formula & space group & system & method & remark & result \\
\hline
ordered Sn$_{0.25}$Si$_{0.75}$ & R3m, No. 160 & substitutional cobalt impurity at the silicon site (CoSi) (next to 3 Si and 1 Sn), 1 out of 21 & PBEsol & - & calculated gap between the highest occupied and lowest unoccupied levels 0.000 eV \\
WRu & P$\bar{6}$m2, No. 187 & neutral ruthenium-on-tungsten antisite defect (RuW), Ru-rich case, periodic cell with 36 atoms & PBE & doubtful: it includes the strain energy of another functional's geometry & E$_{form}$ -0.57 eV \\
GaS & - & substitutional lead impurity at the gallium site (PbGa) in a sheet, 1 out of 18 & HSE06 & doubtful & total spin magnetic moment of the cell 1 μ_B \\
BaMn$_{2}$P$_{2}$ & I4/mmm, No. 139 & - & vdW-DF-C09 & - & net magnetic moment μ 0.53 μ_B/atom \\
ordered HgS$_{0.5}$Se$_{0.5}$ & P3m1, No. 156 & (11$\bar{2}$0) face, 4.3 Å slab & PBEsol & - & calculated VBM–CBM gap 1.46 eV \\
Nb$_{2}$C & - & (10$\bar{1}$0)-oriented slab, ~8 Å thick, outermost Nb replaced by Ta & PBEsol & - & avg. NN distance r$_{NN}$ 2.135 Å; thickness t measured between outermost atomic centres 6.654 Å; substituent–host nearest-neighbor distance in the film 2.087 Å \\
Pb$_{4}$S$_{3}$O & Pm, No. 6 & - & rVV10 & - & heat of formation -0.73 eV/atom \\
TaNbBi2 & Pc & - & PW91 & - & heat of formation 0.43 eV/atom \\
Mg$_{3}$ZnCd$_{2}$S$_{3}$Se$_{3}$ & P31m, No. 157 & - & HSE06@PBE & - & calculated VBM–CBM gap 2.59 eV \\
W$_{3}$MoS$_{5}$Se$_{3}$ & P3m1, No. 156 & substitutional antimony impurity at the selenium site (SbSe) (site 1 of 3), 1 out of 9 & PBE+D3(BJ) & - & cell length a 3.200 Å; lattice parameter c 24.81 Å; average distance from the dopant site to its 3 nearest neighbors 2.773 Å; change in average atomic volume 0.456 % \\
FeCoSi & P$\bar{3}$m1, No. 164 & -1.2% biaxial strain in the (0001) plane, indexed on the ordered cell & LDA & - & near-Fermi-level density of states (DOS, window half-width ≈ 0.4 eV) 0.700 states/eV per atom; spin polarization P close to the Fermi level -19.01 %; largest atomic spin magnetic moment 2.759 μ_B \\
Cu2O & Pn-3m & neutral H interstitial, 24-atom cell, O-rich & PBEsol & - & E$_{form}$ 1.13 eV \\